DFT results

monoclinic Ti$_5$VC$_2$N$_4$ (Cm), substitutional hafnium on the titanium site (site 4 of 5), 1 out of 15; HSE06 (remark: doubtful: it includes the strain energy of another functional's geometry); energy of substitution 0.2 eV
tetragonal Co$_2$HfSi$_2$ (I4/mmm), substitutional gallium on the cobalt site, 1 out of 10; BEEF-vdW; energy of substitution 1.9 eV
trigonal Ti$_2$As (P31m), substitutional niobium on the titanium site (12-fold site), 1 out of 18; optB86b-vdW (remark: doubtful: it includes the strain energy of another functional's geometry); energy of substitution 0.8 eV
PoSbI (C2/m), Sn substituting for Sb, 1 in 12; r2SCAN+D3(BJ); energy of substitution 0.1 eV